DFT results

| crystal | symmetry | system | method | ⁶⁷Zn quadrupolar coupling constant CQ [MHz] | atomic spin population (Voronoi partitioning) [electrons] |
|---|---|---|---|---|---|
| wurtzite zinc oxide | P63mc | N–Ag complex (N_O–Ag_Zn), charge +3, spin 1/2, about Cs symmetry, nucleus: Zn with 3 O at 1.89 to 1.93 Å, 2.82 Å from the atom with the most spin, mean of 2 alike | r²SCAN on HSE06 geometries | 53.9 | 0.010 |